{"compound": "LaCuSeTe", "space_group": "R-3m", "method": "PBEsol", "electron effective mass [m0]": 0.29}
{"compound": "AgGa₃P₂Se₂", "space_group": "P4̄m2, #115", "method": "PBEsol", "electron effective mass [m0]": 0.07}
{"compound": "ZnGa₂SnN₄ (zinc gallium tin nitride)", "space_group": "Pmm2, #25", "method": "mBJ", "electron effective mass [m0]": 0.16}
{"compound": "LiCaIrH₆ (lithium calcium iridium hydride)", "space_group": "F4̄3m, #216", "method": "r2SCAN", "electron effective mass [m0]": 0.51}
{"compound": "ordered BaSe₀.₇₅Te₀.₂₅", "space_group": "Pmmm, #47", "method": "r2SCAN", "remark": "doubtful", "electron effective mass [m0]": 0.41}
{"compound": "LiSrSb (lithium strontium antimonide)", "space_group": "P4/nmm, #129", "method": "PBEsol", "remark": "doubtful", "electron effective mass [m0]": 0.16}
{"compound": "MgB₂GeO₆", "space_group": "R3̄, #148", "method": "TASK", "electron effective mass [m0]": 1.04}
{"compound": "BaCuAuF₆ (barium copper gold fluoride)", "space_group": "C2, #5", "method": "HSE03", "electron effective mass [m0]": 4.41}
{"compound": "NaNb₃O₈ (sodium niobium oxide)", "space_group": "C2/c, #15", "method": "PBEsol", "electron effective mass [m0]": 1.39}
{"compound": "SiGeSe₄O₁₂", "space_group": "P1̄, #2", "method": "PBEsol", "remark": "doubtful", "electron effective mass [m0]": 1.31}
{"compound": "In₂Al₃P₃As₂", "space_group": "R3m, #160", "method": "PBEsol", "electron effective mass [m0]": 0.36}
{"compound": "Rb₂ZnGeTe₄", "space_group": "I4̄2m, #121", "method": "OFR2", "electron effective mass [m0]": 0.35}
{"compound": "BaSrCdBr₆ (barium strontium cadmium bromide)", "space_group": "Imm2, #44", "method": "GAM", "electron effective mass [m0]": 0.44}
{"compound": "GaVO₄ (gallium vanadium oxide)", "space_group": "P2/c, #13", "method": "TASK", "electron effective mass [m0]": 1.80}
{"compound": "Ga4AlN5", "space_group": "R3m", "method": "HSE06", "electron effective mass [m0]": 0.21}
{"compound": "Li2TaNbO6", "space_group": "P1", "method": "PBEsol", "remark": "doubtful", "electron effective mass [m0]": 3.20}
{"compound": "Na₂Ge₂O₅", "space_group": "C2/m, #12", "method": "r2SCAN", "electron effective mass [m0]": 0.35}
{"compound": "Ba₂HgP₂ (barium mercury phosphide)", "space_group": "I4/mmm, #139", "method": "r2SCAN", "electron effective mass [m0]": 0.39}
{"compound": "MgCd₂PbSSe₃", "space_group": "Pm, #6", "method": "r²SCAN+SOC", "electron effective mass [m0]": 0.24}
{"compound": "KTlPbI4", "space_group": "Cm", "method": "AM05", "electron effective mass [m0]": 0.39}
{"compound": "SrCaZnTeO₆", "space_group": "Cm, #8", "method": "r2SCAN", "electron effective mass [m0]": 0.41}
{"compound": "In₂GaAlSb₄ (indium gallium aluminum antimonide)", "space_group": "P4̄m2, #115", "method": "r2SCAN", "electron effective mass [m0]": 0.03}
{"compound": "Cs₂SeN₂", "space_group": "R3̄m, #166", "method": "PBEsol", "electron effective mass [m0]": 0.99}
{"compound": "TlCdInBr₆ (thallium cadmium indium bromide)", "space_group": "P312, #149", "method": "r2SCAN", "electron effective mass [m0]": 0.93}